Calculated properties

amorphous InGaZnO4 (cooled at 3 K/ps), O atom (neighbours Ga at 1.82 Å (which has 4 O), Zn at 1.98 Å (5 O), Zn at 2.03 Å (4 O), In at 2.24 Å (6 O); 2.3 Å from the defect) at an O vacancy (charge +2; the missing O was bonded to 2 Ga and 2 Zn; nearest metals Ga at 2.1 Å, Zn at 2.2 Å, Zn at 2.3 Å, Ga at 2.3 Å and In at 3.4 Å), 1 eV broadening, energy scale calibrated to ZnO's measured peak by LAK with a full core hole on r2SCAN geometries (remark: not checked against measurements; a learned potential made the glass) → σ_peak (O K-edge absorption, 1st of 2 peaks) 0.97 Mb, O K-edge absorption cross section at the 2nd of 2 peaks 0.78 Mb